First-principles data

Compound	Space group	Theory	Volume per atom [Å³ per atom]
Zr2S3Cl	P3m1	rev-vdW-DF2	22.2
Na2CdSiSe4	I-4	r2SCAN+rVV10	27.0